Simulation summary

We ran GGA-PBEsol on In<sub>5</sub>Bi<sub>3</sub> (I4/mcm) and found that its volume is 28 Å³ per atom. When MgZrGa<sub>2</sub> (P4/mmm) is calculated with r2SCAN meta-GGA, the density is 5.94 g/cm³, the energy above competing phases is 5 meV/atom, the cohesive energy is 3.75 eV/atom and the states at Fermi level is 0.27 per eV per atom.